Crystal  Symmetry  System  Functional  Result
trigonal LuO₃Sc  P3m1  -  DFT (PBEsol)  unit-cell edge length a 3.453 Å; c-axis length 5.591 Å; mass density 7.707 g/cc; mean nearest-neighbor separation 2.137 Å; shortest center-to-vertex distance in the O coordination polyhedron 2.044 Å; longest center-to-vertex distance in the O coordination polyhedron 2.834 Å
Sb₂SeTe₂  -  ultrathin sheet  DFT (PBEsol)  E_vac − E_CBM 4.15 eV